Simulation summary

Calculations on monoclinic La₄RhTe₂Se [P2/m] with r2SCAN+rVV10 yield a reflectance (450 nm) of 34 %, a reflectance (550 nm) of 28 %, a reflectance (633 nm) of 29 % and a reflectance (650 nm) of 29 %.

Calculations on tetragonal LaRu₂Zn₂B [P4/mmm] with DFT (r2SCAN) yield a reflectance (450 nm) of 47 %, a reflectance (550 nm) of 48 %, a reflectance (633 nm) of 47 % and a reflectance (650 nm) of 47 %.

With r2SCAN+rVV10, we obtain for rhombohedral Ca₃La₅Se₈ [R3̄m] a reflectance (450 nm) of 9 %, a reflectance (550 nm) of 16 %, a reflectance (633 nm) of 16 % and a reflectance (650 nm) of 16 %.

Calculations on orthorhombic GaSnSe₃ [Cmc2₁] with r2SCAN+rVV10 yield a reflectance (450 nm) of 32 %, a reflectance (550 nm) of 32 %, a reflectance (633 nm) of 34 % and a reflectance (650 nm) of 34 %.

With DFT (r2SCAN), we obtain for La2MgRh3Sb4 [P-4m2] a reflectance (450 nm) of 44 %, a reflectance (550 nm) of 42 %, a reflectance (633 nm) of 41 % and a reflectance (650 nm) of 41 %.

Calculations on orthorhombic La₃PdGa₁₀ [Pmmm] with DFT (r2SCAN) yield a reflectance (450 nm) of 53 %, a reflectance (550 nm) of 54 %, a reflectance (633 nm) of 56 % and a reflectance (650 nm) of 57 %.

Calculations on hexagonal YNi₂Ge [P6₃/mmc] with DFT (r2SCAN) yield a reflectance (450 nm) of 41 %, a reflectance (550 nm) of 46 %, a reflectance (633 nm) of 47 % and a reflectance (650 nm) of 48 %.

With DFT (r2SCAN), we obtain for orthorhombic Mo₅Rh₆Pd [Immm] a reflectance (450 nm) of 68 %, a reflectance (550 nm) of 69 %, a reflectance (633 nm) of 70 % and a reflectance (650 nm) of 70 %.

With DFT (r2SCAN), we obtain for triclinic Sc₃MgZr₄ [P1̄] a reflectance (450 nm) of 55 %, a reflectance (550 nm) of 57 %, a reflectance (633 nm) of 56 % and a reflectance (650 nm) of 56 %.

With DFT (r2SCAN), we obtain for cubic Ta₃Pt₂N [P4₁32] a reflectance (450 nm) of 51 %, a reflectance (550 nm) of 50 %, a reflectance (633 nm) of 55 % and a reflectance (650 nm) of 55 %.

With DFT (r2SCAN), we obtain for orthorhombic WGe₂ [Pnma] a reflectance (450 nm) of 48 %, a reflectance (550 nm) of 47 %, a reflectance (633 nm) of 45 % and a reflectance (650 nm) of 45 %.

Calculations on orthorhombic Y₂Rh₅B₄ [Fmmm] with DFT (r2SCAN) yield a reflectance (450 nm) of 43 %, a reflectance (550 nm) of 53 %, a reflectance (633 nm) of 56 % and a reflectance (650 nm) of 57 %.

Calculations on tetragonal CaAu₆Ga [P4/mmm] with DFT (r2SCAN) yield a reflectance (450 nm) of 52 %, a reflectance (550 nm) of 66 %, a reflectance (633 nm) of 72 % and a reflectance (650 nm) of 73 %.

Calculations on cubic YPt₄Au [F4̄3m] with DFT (r2SCAN) yield a reflectance (450 nm) of 57 %, a reflectance (550 nm) of 57 %, a reflectance (633 nm) of 49 % and a reflectance (650 nm) of 49 %.

Calculations on monoclinic La₃AuC [P2₁/m] with DFT (r2SCAN) yield a reflectance (450 nm) of 44 %, a reflectance (550 nm) of 49 %, a reflectance (633 nm) of 46 % and a reflectance (650 nm) of 46 %.

Calculations on Sr2Pt3AuIn4 [P-4m2] with DFT (r2SCAN) yield a reflectance (450 nm) of 54 %, a reflectance (550 nm) of 66 %, a reflectance (633 nm) of 69 % and a reflectance (650 nm) of 69 %.